First-principles data

Sr₂TeI₂ (space group No. 166) by HSE06+D3 -> calculated band gap 3.63 eV
Si₂CO₆ (space group No. 5), ε_biax = +1% in the (001) plane by LDA -> calculated band gap 6.06 eV
calcium nickel nitride Ca₂NiN₂ (space group No. 12), under uniaxial strain of -1% in the [010] direction by HSE06 (remark: doubtful) -> calculated band gap 0.65 eV
monoclinic aluminum niobate (space group No. 12), +4.5% [100]/[010] shear strain by HSE06 -> calculated band gap 5.19 eV
Ta-Nb-W compound Ta₂NbW₅ (space group No. 42) by HSE12s+SOC -> calculated band gap 0.00 eV
InAl5P2As4 (space group P3m1), at 0.5 GPa by SCAN -> calculated band gap 0.94 eV
cesium yttrium fluoride Cs₃YF₆ (space group No. 225) by HSE06+SOC -> calculated band gap 7.73 eV
niobium tungsten chromium nitride Nb₄WCr₃N₄ (space group No. 38), +1% uniaxial deformation along [100], cell otherwise fixed by HSE12 -> calculated band gap 0.00 eV
lithium yttrium scandium sulfide Li₂YScS₄ (space group No. 10) by HSE06 -> calculated band gap 2.58 eV
barium aluminum zirconium oxide BaAl₂ZrO₆ (space group No. 123), 5 GPa by HSE06@PBE -> calculated band gap 3.60 eV
BiSbTe₂Se₂ (space group No. 8), 0.5 GPa by WC (remark: doubtful: the gap is so narrow that the bands may be crossed or inverted) -> calculated band gap 0.05 eV
B₅N₄P (space group No. 44) by vdW-DF3-opt1 -> calculated band gap 0.55 eV
Sc2Si4O11 (space group P-1), at 3 GPa by HSE06+D3(BJ) -> calculated band gap 6.03 eV
Fe-Co compound FeCo₇ (space group No. 123) by rMS-RPBEl -> calculated band gap 0.00 eV
ordered Hf₀.₂₅Zr₀.₅Ti₀.₂₅Te₂ (space group No. 10), 8 GPa by HSE06+D3(BJ) -> calculated band gap 0.00 eV
V8Re (space group I4/mmm) by HSE06 -> calculated band gap 0.00 eV